Computed values

## LaInS2 in R-3m
r2SCAN results
bulk modulus B: 42 GPa